Computed values

[r²SCAN+rVV10] cation-codoped polar orthorhombic ZrO2 containing Ba (6.25% of cation sites) and Nb (12.5% of cation sites), zero stress, one Zr26Nb4Ba2O64 special quasirandom structure (SQS): effective coordination number of niobium = 6.3, d_mean(Nb), bond length = 2.040 Å, effective coordination number of zirconium = 6.6, d_mean(Zr), bond length = 2.145 Å, effective coordination number of barium = 6.8, d_mean(Ba), bond length = 2.517 Å